When a (11-20) film of ScAuIn (about 9 Å thick) is calculated with LDA, the electronic DOS in a window of about ±0.2 eV centered on the Fermi energy is 1.070 states/eV per atom. When ScAgAl (P-62c) is calculated with PET-OMAD-S (machine-learned potential) (remark: doubtful), the ΔH_f is -0.40 eV per atom. We ran LDA on the point defect Sn(Bi) (site 2 of 2) in rhombohedral Bi3Se4 (R-3m) (substituted fraction x = 1/12) (remark: doubtful: it includes the strain energy of another functional's geometry) and found that its substitutional energy is -0.49 eV. We ran SevenNet-0 (machine-learned potential) on cubic Hf3TiN (Pm-3m) and found that its longitudinal sound speed in the polycrystalline material is 4.660 km s⁻¹, its polycrystalline transverse sound velocity is 2.105 km s⁻¹ and its Debye temperature from elastic constants is 269.4 K.